Simulation summary

Compound & Method & Frequency of the lowest Γ-point optical mode (negative values denote imaginary frequencies) [cm⁻¹] \\
\hline
D022 tantalum trialuminide & HSE06 & 165.2 \\